Computed values

We ran r2SCAN+rVV10 on rev-vdW-DF2 geometries on an ordered monolayer of the phosphonic acid C18H39O3P (R-PO(OH)2 → RPO3H* + ½ H2, R = octadecyl) on bare CoSi2(111), ending in a Si-Co-Si trilayer (4.1 molecules per square nanometre, with 2 in the computational cell) (remark: not checked against measurements) and found that its work function of the bare surface is 5.34 eV.

When an ordered monolayer of the thiol C8H18S (R-SH → RS* + ½ H2, R = octyl) on pristine Ta-terminated θ-TaN (0001) surface (5.38 molecules per square nanometre, with 2 in the computational cell) is calculated with BEEF-vdW on rev-vdW-DF2 geometries (remark: not checked against measurements), the work function of the bare surface is 5.25 eV.